DFT results

## clean TiN (100) facet, reaction MoO2Br2 → MoO2Br* + Br*, lateral cell area: 1.16 nm²
r²SCAN+rVV10 results
Mo-Br distance at the transition state (a bond that the reaction breaks): 4.06 Å
lower bound on the transition state's imaginary frequency: 35 cm-1
zero-point correction to the transition-state energy (relative to the separated reactants): 0.02 eV